Within RPBE//rev-vdW-DF2, the conversion of Ru(acac)2(CO)2* to co-adsorbed Ru(CH3C(O)CHC(CH2)O)(acac)(CO)2* and H* on Ru(10-15) covered beforehand with 5.9 CO per nm² (1.69 nm² cell, acac: acetylacetonate) (remark: it binds differently on the clean surface) is found to have a change in transition-state energy from the clean surface, with both energies relative to the gas of 2.58 eV.